DFT results

Crystal, Space group, System, Method, Calculated band gap [eV]
Mo3Nb2Si10, Fmmm, "(010) surface, 8.0 Å thick", PBEsol, 0.0
In3CuAg3, P63/mmc, "(10-11) surface, 7.6 Å thick", r²SCAN+D3(BJ)-ATM, 0.0
Cd5Zn3Te8, P1, -, evGW0@r²SCAN, 1.9
CoTi, -, "(001) surface slab, thickness: approx. 8 Å", HSE12, 0.0
Ga3PAs2, -, "(010) surface slab, ~10 Å thick ({10-10} of the parent hexagonal lattice), outermost As replaced by Sb", HSEsol, 0.6
Zn5MgBe2S8, Amm2, -, M05, 4.9
Nb8Au, I4/mmm, "(100) surface, 9.7 Å film", HSE06, 0.0
Hg2SeTe, P-4m2, "(100) surface, 6.7 Å film", HISS+SOC, 1.4